- VY₂PO₈ (space group I4̄m2), phosphorus-site germanium (Ge_P), sublattice concentration 1/4: DFT-r2SCAN substitutional energy 5.5 eV